Calculated properties

- bare Ru(0001) surface, reaction SiMe2Cl2 → SiC2H6* + Cl* + Cl* (SiMe2Cl2 = dichlorodimethylsilane), 10 Pa gas pressure, 1.01 nm² cell: transition-state theory on optB88-vdW//r2SCAN+rVV10 (remark: r2SCAN+rVV10 missed its lab check on sticking probabilities; with estimated vibrations) log10 of the net rate per site in s⁻¹, ignoring competing reactions (150 °C) 1.8, log10 of the net rate per site in s⁻¹, ignoring competing reactions (250 °C) 1.4, log10 of the net rate per site in s⁻¹, ignoring competing reactions (350 °C) 1.2, log10 of the net rate per site in s⁻¹, ignoring competing reactions (450 °C) 1.1